Calculations on BaCuF4 (#127) with PBEsol (remark: doubtful) yield a hole eff. mass (directional harmonic avg.) of 3.342 m_e. Calculations on Ti3SiC (#221) with SG4 (remark: without LO-TO splitting) yield an ω_max(Γ) of 728 cm⁻¹. With PBEsol, we obtain for Al4PN2Sb (#115) a formation energy per atom of -0.54 eV/atom. Calculations on FrLiHgTeSe (#20) with r2SCAN yield a cell volume per atom of 32.6 Å³ per atom. Calculations on In3AlP3As (#38) (using the Ga3AlP3As cell parameters) with MS0 yield a theoretical minimum direct band gap of 1.814 eV. Calculations on Hf2PdAg3 (P4mm) with LDA yield a D(E) averaged from about 0.2 eV below to about 0.2 eV above E_F of 0.479 states/eV per atom. With PBEsol, we obtain for LaPtGe3 (#107) (remark: without LO-TO splitting) an ω_max(Γ) of 241 cm⁻¹. With r2SCAN, we obtain for La2AuAg3 (#25) (1 GPa) a cell volume per atom of 24.2 Å³ per atom. Calculations on AgAlS2 (silver aluminium sulfide) (#166) ([1-100] axis strained uniaxially by -3.6%) with r2SCAN yield a lowest zone-center optical phonon frequency (negative if imaginary) of 64.17 cm⁻¹. Experiment gives Sc2Se3 (Sc2S3 type, orthorhombic, Fddd) a density of 4.55 g/cm³ (298 K). With HSE06, we obtain for Sc2Se3 (scandium(III) selenide) (#62) a cell parameter a of 10.55 Å, a lattice constant b of 3.772 Å, a lattice parameter c of 10.59 Å, a mass density of 5.149 g/cm^3, a mean NN distance of 2.748 Å and a shortest Se–X distance (X in the first shell) of 2.743 Å. With LDA, we obtain for MoN2 (molybdenum dinitride) (#194) ([1-100] axis strained uniaxially by +2.4%) a cell volume per atom of 9.4 Å³ per atom. Calculations on Zn2GaAl (C2/m) (at 4 GPa) with r2SCAN (remark: without LO-TO splitting) yield an ω_max(Γ) of 287 cm⁻¹. With r2SCAN, we obtain for V2NbNi (#123) a D(E) averaged from about 0.2 eV below to about 0.2 eV above E_F of 1.388 states/eV per atom and an average band velocity magnitude at E_F of 2.438 10⁵ m/s. With r²SCAN+D3(BJ), we obtain for Cu2HgZrSe2Te2 (#42) ((100) plane strained biaxially by +2%) a cell volume per atom of 27.2 Å³ per atom. With HSE06, we obtain for full-Heusler TaFe2Al a theoretical energy gap of 1.82 eV. With r2SCAN, we obtain for ScMo5 (#12) ((001) plane strained biaxially by +1.5%) a longest center-to-vertex distance in the Mo coordination polyhedron of 3.386 Å and a strain perpendicular to the (001) plane of -1.090 %. Calculations on Hf2Zr2C (#123) with SevenNet-0 (machine-learned potential) yield a cell volume per atom of 19.3 Å³ per atom. With PBEsol, we obtain for Mo4ZnAlC2 (P-6m2) a theoretical energy gap of 0.00 eV. Calculations on GaAl2P3 (#156) (1 GPa) with HSE06 yield a theoretical energy gap of 2.24 eV. With SevenNet-l3i5 (machine-learned potential), we obtain for Ta2RhAl3 (#194) a bulk elastic modulus of 164 GPa. With PBEsol, we obtain for MgCN2 (magnesium cyanamide) (#12) (remark: doubtful: it relaxed to a cell whose proportions differ from the given one's by over 8%) a bulk elastic modulus of 102 GPa. In experiments on ZnSnSb2 (I-42d), the band gap is 0.4 eV (chalcopyrite, 298 K). Calculations on ZnSnSb2 (zinc tin antimonide) (#122) with WC yield a theoretical energy gap of 0.00 eV. When unstrained Sb2Se3 (Pnma) is measured, the band gap is 1.2 eV (300 K). With GW (G₀W₀@HSE06), we obtain for orthorhombic antimony triselenide (-3% equibiaxial strain in (010), other strain components zero) a theoretical energy gap of 1.33 eV. With MACE-MPA-0 (machine-learned potential), we obtain for CaCu2GeSi (#107) a lowest zone-center optical phonon frequency (negative if imaginary) of 65.75 cm⁻¹.